Simulation summary

r2SCAN+rVV10 with HSE06 band edges run on cubic LiF (100)/tetragonal MgAs4 (101) finished: barrier height for holes going from the film to the substrate = -5.60 eV, barrier height for electrons going from the substrate to the film = 4.85 eV
r2SCAN+rVV10 with HSE06 band edges run on Fm-3m NaCl(100) on I4/mmm RbAgO(110) finished: barrier height for holes going from the film to the substrate = -3.03 eV, barrier height for electrons going from the substrate to the film = 0.774 eV
r2SCAN+rVV10 with HSE06 band edges run on Pnnm InS(100) on Pa-3 SrN2O6(110) finished: barrier height for holes going from the film to the substrate = 2.90 eV, barrier height for electrons going from the substrate to the film = -0.997 eV
r2SCAN+rVV10 with HSE06 band edges run on cubic NaCl (100)/cubic BaO (100) finished: barrier height for holes going from the film to the substrate = -2.11 eV, barrier height for electrons going from the substrate to the film = 1.35 eV
r2SCAN+rVV10 with HSE06 band edges run on Fm-3m NaCl(100) on Cmme Pb2OClF(010) finished: barrier height for holes going from the film to the substrate = -0.708 eV, barrier height for electrons going from the substrate to the film = 2.64 eV
r2SCAN+rVV10 with HSE06 band edges run on tetragonal SrHCl (001)/orthorhombic LaAsTe (001) finished: barrier height for holes going from the film to the substrate = -2.79 eV, barrier height for electrons going from the substrate to the film = 1.80 eV
r2SCAN+rVV10 with HSE06 band edges run on cubic LiF (100)/cubic Bi12GeO20 (100), fit 2 finished: barrier height for holes going from the film to the substrate = -2.80 eV, barrier height for electrons going from the substrate to the film = 5.68 eV
r2SCAN+rVV10 with HSE06 band edges run on cubic GaAs (110)/tetragonal ZnCN2 (110) finished: barrier height for holes going from the film to the substrate = 1.96 eV, barrier height for electrons going from the substrate to the film = -1.65 eV
r2SCAN+rVV10 with HSE06 band edges run on tetragonal TlInSe2 (100)/cubic SrF2 (111) finished: barrier height for holes going from the film to the substrate = 3.98 eV, barrier height for electrons going from the substrate to the film = -4.14 eV
r2SCAN+rVV10 with HSE06 band edges run on cubic ZnS (110)/trigonal Te (10-10) finished: barrier height for holes going from the film to the substrate = -1.62 eV, barrier height for electrons going from the substrate to the film = 1.37 eV
r2SCAN+rVV10 with HSE06 band edges run on cubic Ar (111)/monoclinic PbTi3O7 (001) finished: barrier height for holes going from the film to the substrate = -4.04 eV, barrier height for electrons going from the substrate to the film = 3.08 eV
r2SCAN+rVV10 with HSE06 band edges run on tetragonal AgInS2 (101)/cubic PbS (110) finished: barrier height for holes going from the film to the substrate = -0.341 eV, barrier height for electrons going from the substrate to the film = 0.669 eV
r2SCAN+rVV10 with HSE06 band edges run on Pnma CaTiO3(010) on Pna21 ZnGeN2(010) finished: barrier height for holes going from the film to the substrate = -0.979 eV, barrier height for electrons going from the substrate to the film = -0.316 eV
r2SCAN+rVV10 with HSE06 band edges run on Fm-3m LiI(100) on Pa-3 RuSe2(100) finished: barrier height for holes going from the film to the substrate = -1.44 eV, barrier height for electrons going from the substrate to the film = 2.30 eV
r2SCAN+rVV10 with HSE06 band edges run on tetragonal HfSiO4 (100)/hexagonal Ba4Ta2O9 (10-12) finished: barrier height for holes going from the film to the substrate = -0.920 eV, barrier height for electrons going from the substrate to the film = 0.770 eV
r2SCAN+rVV10 with HSE06 band edges run on tetragonal LaOBr (001)/cubic Cu2O (110) finished: barrier height for holes going from the film to the substrate = -3.65 eV, barrier height for electrons going from the substrate to the film = -0.582 eV
r2SCAN+rVV10 with HSE06 band edges run on cubic NaCl (100)/orthorhombic KNbO3 (100) finished: barrier height for holes going from the film to the substrate = -0.795 eV, barrier height for electrons going from the substrate to the film = 2.60 eV
r2SCAN+rVV10 with HSE06 band edges run on rhombohedral KErTe2 (10-11)/orthorhombic Ca2GeO4 (100) (remark: 4f levels left out) finished: barrier height for holes going from the film to the substrate = 1.63 eV, barrier height for electrons going from the substrate to the film = -2.18 eV
r2SCAN+rVV10 with HSE06 band edges run on cubic BaF2 (110)/cubic SnF3 (110) finished: barrier height for holes going from the film to the substrate = -0.663 eV, barrier height for electrons going from the substrate to the film = 4.20 eV
r2SCAN+rVV10 with HSE06 band edges run on cubic CaF2 (110)/tetragonal CuInS2 (110) finished: barrier height for holes going from the film to the substrate = -4.94 eV, barrier height for electrons going from the substrate to the film = 3.37 eV
r2SCAN+rVV10 with HSE06 band edges run on hexagonal BeO (0001)A/rhombohedral CaSnO3 (0001) finished: barrier height for holes going from the film to the substrate = 1.71 eV, barrier height for electrons going from the substrate to the film = 6.51 eV
r2SCAN+rVV10 with HSE06 band edges run on cubic KZnF3 (110)/cubic BeTe (110) finished: barrier height for holes going from the film to the substrate = -3.95 eV, barrier height for electrons going from the substrate to the film = 0.0448 eV
r2SCAN+rVV10 with HSE06 band edges run on tetragonal ZrSiO4 (100)/cubic Si (111) finished: barrier height for holes going from the film to the substrate = -4.85 eV, barrier height for electrons going from the substrate to the film = 0.529 eV
r2SCAN+rVV10 with HSE06 band edges run on Ia-3 Gd2O3(110) on Ia-3 Y2O3(110) (remark: 4f levels left out) finished: barrier height for holes going from the film to the substrate = 0.192 eV, barrier height for electrons going from the substrate to the film = -0.0948 eV
r2SCAN+rVV10 with HSE06 band edges run on cubic Na2Se (110)/cubic CdTe (110) finished: barrier height for holes going from the film to the substrate = -1.19 eV, barrier height for electrons going from the substrate to the film = 0.469 eV
r2SCAN+rVV10 with HSE06 band edges run on cubic KZnF3 (110)/hexagonal InN (11-20) finished: barrier height for holes going from the film to the substrate = -2.38 eV, barrier height for electrons going from the substrate to the film = 3.31 eV
r2SCAN+rVV10 with HSE06 band edges run on hexagonal BeO (10-10)/tetragonal Mg2NF (101), fit 2 finished: barrier height for holes going from the film to the substrate = -2.66 eV, barrier height for electrons going from the substrate to the film = 3.27 eV
r2SCAN+rVV10 with HSE06 band edges run on F-43m InSb(110) on R-3m RbLaO2(0001), fit 2 finished: barrier height for holes going from the film to the substrate = 0.136 eV, barrier height for electrons going from the substrate to the film = -4.52 eV
r2SCAN+rVV10 with HSE06 band edges run on Fm-3m CaS(100) on Pnma Sb2Se3(101), fit 2 finished: barrier height for holes going from the film to the substrate = -0.0579 eV, barrier height for electrons going from the substrate to the film = 2.00 eV
r2SCAN+rVV10 with HSE06 band edges run on cubic KCl (100)/tetragonal CoF2 (110) finished: barrier height for holes going from the film to the substrate = 0.196 eV, barrier height for electrons going from the substrate to the film = 1.82 eV
r2SCAN+rVV10 with HSE06 band edges run on hexagonal WSe2 (0001)/monoclinic Ta2O5 (100) finished: barrier height for holes going from the film to the substrate = 3.75 eV, barrier height for electrons going from the substrate to the film = 0.480 eV
r2SCAN+rVV10 with HSE06 band edges run on cubic Li2O (111)/orthorhombic BaMgF4 (010) finished: barrier height for holes going from the film to the substrate = 4.66 eV, barrier height for electrons going from the substrate to the film = 1.86 eV